Calculated properties

[PBE+D3(BJ)] GaB3N3As [Cm, #8]: average nearest-neighbor distance at the 3-coordinate As site = 1.907 Å
[PBE+D3(BJ)] HgAsSe3 [C2/m, #12]: average nearest-neighbor distance at the 3-coordinate As site = 2.336 Å
[DFT (PBE)] AuB3As3 [Pm, #6]: average nearest-neighbor distance at the 3-coordinate As site = 2.166 Å